DFT results

Within MACE-MPA-0 (machine-learned potential), substitutional Pb on the Sn site in Ca1 S2 Sn1 (P4/nmm) (1-in-8 replacement) is found to have an energy of substitution of -0.23 eV.

Substitutional Bi on the Te site (site 1 of 3) in Mo2 S5 Te3 V2 (P3m1) (1-in-9 replacement) was studied in PET-OMat-S (machine-learned potential) (remark: doubtful: it includes the strain energy of another functional's geometry), where its energy of substitution equals 1.01 eV.

Within rSCAN, substitutional Sc on the Pb site in β-lead dioxide (P4₂/mnm) (1-in-8 replacement) (remark: doubtful: it includes the strain energy of another functional's geometry) is found to have an energy of substitution of -5.00 eV.

Substitutional Sr on the Rb site (site 2 of 2) in ordered Cs₀.₂Rb₀.₈I (R-3m) (1-in-12 replacement) was studied in r2SCAN+D3(BJ)-ATM (remark: doubtful: it includes the strain energy of another functional's geometry), where its energy of substitution equals 1.39 eV.

Within DFT (PBEsol), Zn substituting for Mg in MgLaNi2P2 (P-3m1) (1 in 4) is found to have an energy of substitution of 0.65 eV.

Within WC, substitutional Hf on the Ti site in Mo3 Si3 Ti2 (C2/c) (1-in-8 replacement) (remark: doubtful: it includes the strain energy of another functional's geometry) is found to have an energy of substitution of 0.30 eV.

Substitutional Fe on the Cu site in wurtz-stannite copper zinc silicon sulfide (1-in-8 replacement) was studied in r2SCAN+rVV10 (remark: doubtful: it includes the strain energy of another functional's geometry), where its energy of substitution equals 0.83 eV.

Within OFR2, substitutional Lu on the Zr site in C4 Mo1 Ti2 Zr1 (R3m) (1-in-4 replacement) is found to have an energy of substitution of 0.73 eV.

Within BEEF-vdW, substitutional In on the Au site (5-fold site) in Au3 Ge4 La2 Pd1 (P4mm) (1-in-12 replacement) (remark: doubtful: it includes the strain energy of another functional's geometry) is found to have an energy of substitution of 0.87 eV.

Substitutional Hg on the Al site in Al1 As2 Ga5 Sb4 (Pm) (1-in-4 replacement) was studied in hybrid DFT (HSE06) (remark: doubtful), where its energy of substitution equals 1.41 eV.

Within r2SCAN+D3(BJ)-ATM, substitutional Lu on the Sc site (site 1 of 2) in C-type scandia (1-in-16 replacement) is found to have an energy of substitution of 0.19 eV.

Substitutional In on the Al site (site 4 of 4) in Al4 As7 Ga4 Sb1 (Cm) (1-in-8 replacement) was studied in DFT (r2SCAN), where its energy of substitution equals 0.58 eV.

Within DFT (r2SCAN), substitutional Li on the Cu site in Cu1 Hf1 Sn1 (P31m) (1-in-9 replacement) is found to have an energy of substitution of -0.47 eV.

Within DFT (PBEsol), substitutional Zn on the Ag site in rhombohedral silver fulminate (AgNCO) (1-in-6 replacement) is found to have an energy of substitution of 0.40 eV.

Hg substituting for Ga (site 4 of 5) in InGa5As3Sb3 (P1) (1 in 20) was studied in DFT (PBEsol) (remark: doubtful), where its energy of substitution equals 0.92 eV.

Substitutional Mg on the In site (site 1 of 2) in Ca1 In6 Sn1 (P4/mmm) (1-in-24 replacement) was studied in DFT (PBEsol), where its energy of substitution equals -0.02 eV.

As substituting for S (site 2 of 2) in Pt3S2Se2Te2 (P3m1) (1 in 8) was studied in rVV10, where its energy of substitution equals 0.09 eV.

Within hybrid DFT (HSE06), substitutional Mo on the Zn site in wurtzite zinc sulphide (1-in-18 replacement) is found to have an energy of substitution of 3.56 eV.

Within DFT (r2SCAN), Sn substituting for Zr in Hf4ZrC4N (R3m) (1 in 4) is found to have an energy of substitution of 5.91 eV.

Within rev-vdW-DF2, substitutional Ta on the In site (7-fold site) in In7 Pd3 (Im-3m) (1-in-28 replacement) (remark: doubtful: it includes the strain energy of another functional's geometry) is found to have an energy of substitution of 2.26 eV.

Zn substituting for W in BaWO4 (C2/c) (1 in 4) was studied in mBEEF (remark: doubtful: it includes the strain energy of another functional's geometry), where its energy of substitution equals 11.12 eV.

Substitutional K on the Ta site in WC-type tantalum nitride (1-in-18 replacement) was studied in DFT (PBEsol), where its energy of substitution equals 7.13 eV.

Within r2SCAN+rVV10, substitutional Pt on the Ni site (6-fold site) in Au1 Ni2 Se3 (P-3m1) (1-in-12 replacement) is found to have an energy of substitution of -0.05 eV.

Substitutional Ga on the Zn site in N4 Ta2 Zn1 (I4₁/amd) (1-in-4 replacement) was studied in r2SCAN+D3(BJ)-ATM, where its energy of substitution equals -0.49 eV.